Simulation summary

PBE0-D3(BJ) gives gaseous CHCCHCHCHO a nearest-neighbor C-H distance of 1.060 Å, a longest C-H bond length of 1.11 Å, a nearest-neighbor C-C distance of 1.200 Å, a max. C-C bond length of 1.46 Å and a C-O bond distance of 1.21 Å.
HSE06 on r2SCAN geometries predicts that an H atom (neighbours In at 1.71 Å (which has 3 O); nearest O at 2.88 and 3.12 Å) at an O vacancy holding two H (charge +2; as one H on metal and a hydroxyl; the missing O was bonded to 2 In and 1 Zn; nearest metals In at 2.0 Å, Zn at 2.5 Å, Zn at 2.8 Å, Zn at 3.7 Å and Ga at 4.0 Å) in low-density amorphous InGaZnO₄ (4.75 g/cm³) (remark: such values missed their lab check, which had only other elements; a learned potential made the glass; includes a lasting rearrangement of the glass) has a ²H quadrupole coupling constant C_Q of 0.062 MHz and a quadrupolar asymmetry parameter ηQ of 0.02.
rev-vdW-DF2 on r2SCAN+rVV10 geometries gives one Ne atom in organosilicate glass (SiCOH) with one methyl group to each Si (modelled as Si22C22O33H66) (at one cell's lowest site, centred 2.54 Å from the nearest atom of the undisturbed glass, closest contact Ne to H 2.61 Å) (remark: not checked against measurements; the glass is a bond-switching model) a dissolution energy (referenced to the free gas, negative if favorable) of -0.08 eV.
PBE0-D3(BJ)/SMD//B3LYP-D4 gives the oxidation of the Si-Si bond in the silicon cluster model Si(SiH₃)₂(OH)-SiH₃ by H₂O₂ in aqueous solution (1 further explicit water, etchant at 1 mol/L, multistep oxidation) (remark: this method missed its lab check; the change with temperature is unreliable) a log10 of the reaction rate per bond in 1/s from the Eyring equation at 80 °C with 1 M etchant of -5.9.